Calculated properties

Crystal & Space group & Functional & Remark & Heat of formation [eV atom⁻¹] \\
\hline
Ru4CoIr7 & C2 & PBEsol & - & 0.0 \\
Ba$_{2}$SrS$_{3}$ & #71 & PET-MAD-S 1.6 (machine-learned potential) & - & -2.5 \\
Pd2AgAuSb8 & I4/mmm & r2SCAN & - & 0.0 \\
NaGaAs & #12 & vdW-DF-C09 & doubtful: it includes the strain energy of another functional's geometry & -0.4 \\
Na2CdSiSeS3 & Cm & AM05 & - & -0.9 \\
ScTi2NbC4 & Imma & r2SCAN & - & -0.9 \\
SnGe$_{6}$SeS$_{4}$Te$_{2}$ & #44 & r2SCAN & - & -0.1 \\
VTi$_{3}$C$_{3}$N & #160 & vdW-DF-cx & doubtful: it includes the strain energy of another functional's geometry & -1.2 \\